DFT results

[DFT-r2SCAN] Ru at the fcc Ir Σ5 (210)[001] symmetric tilt GB, one impurity atom per 0.83 nm² (remark: not checked against measurements; the fracture surfaces are metastable): free-surface segregation energy from a substitutional site in bulk Ir (negative if bound) (solute at its most stable site on either fracture surface) = -0.04 eV